Calculated properties

* near-interface oxygen vacancy in a-Al2O3/a-InGa3Zn2O8, z = 3.9 Å into a-InGa3Zn2O8 (z = 0 at interface 2), bonding neighbors: 2 Ga, 1 Zn: r²SCAN (remark: one site in one model; one charge is only metastable; the glass itself may hold the carrier; a lower structure may be missing; the same calculation in HSE06 missed its lab check) +2/+1 CTL referenced to the VBM of amorphous InGa3Zn2O8 2.20 eV
* an O vacancy with added H and F near the interface of amorphous HfO2 on amorphous InGa3Zn2O8, 0.7 Å into the amorphous InGa3Zn2O8 from interface 1: TASK (remark: one site in one model; a metastable level in HSE06; the passivant doesn't stay bonded at the defect; the same calculation in HSE06 missed its lab check) +1/0 CTL referenced to the VBM of amorphous InGa3Zn2O8 1.61 eV